Calculated properties

- electron-impact cracking of CF2ICF2I gas to CF2ICFI⁺ + F + 2e⁻, parent molecule: tetrafluoro-1,2-diiodoethane: B2GP-PLYP-D3(BJ)//ωB97X-D3(BJ) (remark: this method's mean absolute error is over its lab check's limit) 0 K thermochemical limit for the reaction 12.75 eV
- P substituting for Al at the coincidence interface of NiAl(110) with Ta-terminated WC-type TaN(0001), one solute atom per 1.51 nm², matched at 13:20 surface cells, rotated by 16.1°, TaN strained by 1.5% and -0.6%: r2SCAN (remark: not checked against measurements; an idealized interface, with no sites tried inside the TaN; the host has moments that may be an artifact; the conductor would break within itself first) segregation energy at the TaN fracture surface relative to substitutional solute in bulk NiAl (negative if favourable) -1.25 eV
- ZnS (F-43m), cleavage on the (111) plane, with a stepped cut in a cell of 7.63 × 7.63 Å at 60°: HSE06 on r²SCAN geometries (remark: not checked against measurements; may depend on the slab's thickness) relaxed work of separation W_sep for the lowest-energy structure found with r2SCAN (both surfaces combined) 1.411 J m⁻²
- gas-phase dissociative electron attachment e⁻ + TiEtCl3 → TiEtCl2 + Cl⁻: ωB97M-V//ωB97X-D3(BJ) (remark: not checked against measurements) 0 K thermochemical limit for the reaction 0.49 eV
- the gas-phase protolysis Ni(CH2CHCH2)Cp + CH3OH → Ni(CH3O)Cp + CH3CHCH2: transition-state theory with Eckart tunneling on PW6B95-D3(BJ)//ωB97X-D3(BJ) (remark: the same calculation in ωB97M-V missed its lab check on rates; needs a change of spin, so may be far slower) log10 k_HPL (triplet pathway, T = 100 °C, k in cm³/molecule/s) -21.5, log10 k_HPL (triplet pathway, T = 200 °C, k in cm³/molecule/s) -19.8, log10 k_HPL (triplet pathway, T = 300 °C, k in cm³/molecule/s) -18.6, log10 k_HPL (triplet pathway, T = 400 °C, k in cm³/molecule/s) -17.8
- 3C polytype of SiC (F-43m) in which bismuth substitutes for 1.56% of the carbon atoms (7.6×10²⁰ dopants per cm³), periodic array of neutral dopants, at the undoped r2SCAN lattice, no spin-orbit coupling: TASK on r²SCAN geometries (remark: not checked against measurements) calculated host bandgap before doping 1.990 eV
- amorphous In-Ga-Zn oxide (In:Ga:Zn = 2:1:2), nearest metal to an H on metal at an O vacancy holding one H (charge +1): HSE06 on r²SCAN geometries (remark: such values missed their lab check; a learned potential made the glass; some sites include a lasting rearrangement of the glass) ⁶⁷Zn nuclear quadrupole coupling constant C_Q (mean absolute value, 4 sites with Zn in that position) 22.5 MHz, lowest absolute value of C_Q(⁶⁷Zn) across 4 Zn-occupied sites 16.7 MHz, largest absolute ⁶⁷Zn NQCC (C_Q) of 4 sites with Zn in that position 28.3 MHz, spread (1 s.d.) in the absolute value of the nuclear quadrupole coupling constant C_Q of ⁶⁷Zn among 4 sites where the atom is zinc 4.8 MHz
- solid W(C4H6)3 (C4H6 has SMILES C=CC=C), molecular crystal, space group P63/m, 2 formula units per primitive cell, hypothetical packing copied from the Mo analogue, an ordered model of a disordered crystal: r²SCAN+rVV10//rev-vdW-DF2 (remark: the same calculation in rev-vdW-DF2 missed its lab check on differences between like compounds) static energy of sublimation ΔE_sub, phonons and molecular vibrations excluded 99.8 kJ mol⁻¹, Δ_subH at 298 K 95.0 kJ mol⁻¹
- gaseous InBr, name: indium monobromide: binary-encounter-Bethe (BEB) theory on Hartree-Fock orbitals with an ωB97M-V threshold (remark: not checked against measurements) Maxwellian EII rate coefficient at kT_e = 2 eV 4.8e-16 m³/s, Maxwellian EII rate coefficient at kT_e = 3 eV 3.3e-15 m³/s, Maxwellian EII rate coefficient at kT_e = 5 eV 1.8e-14 m³/s, Maxwellian EII rate coefficient at kT_e = 10 eV 7.6e-14 m³/s
- orthorhombic Si2N2O (Cmc2_1, No. 36), (O_N–N_O) defect complex, charge -2, C1 symmetry, atom: the defect's O, with 2 Si as neighbours: r2SCAN (remark: the structure may be metastable in r2SCAN) highest local vibrational mode (LVM) frequency with only this atom allowed to move 595 1/cm, Einstein-oscillator wavenumber ν̃_E for one atom vibrating along its second-stiffest axis in an otherwise rigid lattice 498 1/cm, Einstein-oscillator wavenumber ν̃_E for one atom vibrating along its axis of smallest force constant in an otherwise rigid lattice 417 1/cm
- Mn segregated at the fcc Cu Σ5 (310)[001] symmetric tilt GB, substituting for Cu, 1.24 solute atoms per nm²: r2SCAN minimum Mn–Cu separation 2.64 Å, Bader charge on the manganese solute 0.84 e, segregation-induced normal expansion of the grain boundary, relative to the undecorated boundary 0.03 Å, local magnetic moment on the Mn solute 4.18 μB
- surface-hydroxylated m-HfO2(-111) (2.3 OH_t and 2.3 OH_br per nm²), Cl atom (in Cl4Mo; bonded to Mo) of the adsorbed product of the step O-H* + MoCl5 → O-MoCl4* + HCl, coverage 0.76 per nm²: r²SCAN on r²SCAN+rVV10 geometries (remark: the product may have lower forms) Bader atomic charge q(Cl) in the electronic ground state -0.49 e, Bader charge of Cl with the core hole (hole charge included) 0.11 e, Bader electron gain ΔN of the adsorbate in response to core ionization (overestimates the transferred charge) 0.31